Task: estimate the HSE result for BaCa5O18Sr2Ta4 (#174) (remark: doubtful: it includes the strain energy of another functional's geometry).
Answer: energy of mixing from Ba3SrTa2O9 and Ca3SrTa2O9 in the P63/m structure -2.038 meV/atom